* N on O's site in amorphous In-Ga-Zn oxide (In:Ga:Zn = 2:3:1): DD-PBE0 (remark: a learned potential made the glass; not checked against measurements, and a related check on crystals missed; a single hole may be bound too weakly) standard deviation of the (+1/0) charge transition level over sites 0.60 eV, site-to-site standard deviation of the charge transition level ε(+1/0) relative to the VBM 0.54 eV